Calculations on triclinic PbHf2In4O12 (space group P1, No. 1) with GGA-PBEsol (remark: doubtful) yield a hole mass (harmonic mean over directions) of 2.267 m_e.
With r2SCAN+D3(BJ), we obtain for triclinic C22H18O2 (space group P-1, No. 2) (P = 3 GPa) (remark: doubtful) a hole mass (harmonic mean over directions) of 3.021 m_e.